formula & case & theory & remark & result \\
\hline
otherwise hydrogen-terminated 4H-SiC(000$\bar{1}$) surface with steps one bilayer high & reaction C2H2(g) → C2H2* (addition to dangling bonds; one C atom bonds to each site) at an atom of a step's edge and a top atom bonded to it (bare Si and bare C), 2.62 nm² cell & rev-vdW-DF2//r2SCAN+rVV10 & r2SCAN+rVV10 missed its lab check on barriers & activation barrier (from the adsorbed state) 0.19 eV; transition-state energy (relative to the separated reactants) -0.16 eV; reverse barrier 2.55 eV; overall barrier (largest rise from any state to a later one) 0.19 eV \\
hydroxylated α-Al$_2$O$_3$(0001) with 15.3 bridging OH/nm² & reaction O-HfCl3* + H2O → O-HfCl2(OH)* + HCl (co-reactant's ligand exchange; following O-H* + HfCl4 → O-HfCl3* + HCl; the grafted Hf is bonded to one O and two OH of the surface), 1.37 nm² cell & r2SCAN+rVV10 & this method missed its lab check on barriers & activation barrier (from the adsorbed state) 0.74 eV; transition-state energy (relative to the separated reactants) -0.03 eV; reverse barrier (from the adsorbed products) 0.14 eV; overall barrier (largest rise from any state to a later one, desorption included) 1.17 eV \\
a-SiO$_2$ with an OH site density of 4.1 sites/nm² & reaction ethanedithiol → C2H5S2* + H* (by S-H scission, opening one of the surface's Si-O bonds; ethanedithiol = 1,2-ethanedithiol), 1.45 nm² cell & optB88-vdW//r2SCAN+rVV10 & r2SCAN+rVV10 missed its lab check on barriers; one patch of a glass that a learned potential made; the slab has a lower form & activation barrier (from the adsorbed state) 1.55 eV; transition-state energy (relative to the separated reactants) 0.47 eV \\
CaF$_2$(111) & ligand transfer F* + SiCl4 → Cl* + SiFCl3, which hands Cl to a top Ca atom (originally bonded to 7 F), 1.52 nm² cell & HSE06-D3(BJ)//r2SCAN+rVV10 & r2SCAN+rVV10 missed its lab check on barriers & activation barrier (from the adsorbed state) 0.37 eV; transition-state energy (relative to the separated reactants) -0.28 eV; reverse barrier (from an intermediate) 1.06 eV; overall barrier (largest rise from any state to a later one, desorption included) 0.59 eV \\
Ge(110), with one H on each top Ge atom & etch step (*Ge)(*GeH)2GeH + MeOH(g) → (*Ge)(*GeH)2Ge(OCH3) + H2(g) (MeOH replacing H), 1.36 nm² cell & HSE06-D3(BJ)//r2SCAN+rVV10 with a CCSD(T) cluster correction & r2SCAN+rVV10 missed its lab check on barriers & activation barrier (from the adsorbed state) 2.02 eV; transition-state energy (relative to the separated reactants) 1.81 eV; reverse barrier (from the adsorbed products) 1.97 eV; overall barrier (largest rise from any state to a later one, desorption included) 2.02 eV \\
clean (001) facet of m-WO$_3$ & etch step CH3F(g) → CH3 (on 1 O) + F (on 1 W) (CH3F breaking its C-F bond), 1.08 nm² cell & HSE06-D3(BJ)//r2SCAN+rVV10 & not checked against measurements & activation barrier (from the adsorbed state) 2.17 eV; transition-state energy (relative to the separated reactants) 1.54 eV; reverse barrier 1.96 eV \\
pristine TiN(100) & reaction BuCHCH2 → C6H11* + H* (by C-H scission, on the surface's metal atoms; BuCHCH2 = 1-hexene), 1.16 nm² cell & r2SCAN+rVV10 & this method missed its lab check on barriers; crowded by its periodic images & activation barrier (from the adsorbed state) 1.33 eV \\
GaN(0001) surface with hydrogen adatoms & reaction Al(CH3)3(g) + H* → Al(CH3)2* + CH4(g) (exchange with a surface group; the molecule's C atom bonds to the surface group's H atom, and the rest of the molecule stays on the surface) at a surface Ga atom, H on three top atoms in four, 1.05 nm² cell & rev-vdW-DF2//r2SCAN+rVV10 & not checked against measurements; other bonds change too & activation barrier (from the start of the path) 1.68 eV; transition-state energy (relative to the separated reactants) 0.46 eV; reverse barrier (from the adsorbed products) 2.06 eV \\